Simulation summary

La2GaSi (Pmc21) by DFT (r2SCAN) => heat of formation -0.8 eV per atom